DFT results

BaSr2Cu [Pnna, #52] by r²SCAN => net magnetic moment μ 0.0 μ_B/atom